Calculated properties

formula, symmetry, method, energy of formation [eV per atom]
TaTiN, P31m, r2SCAN-L, -1.2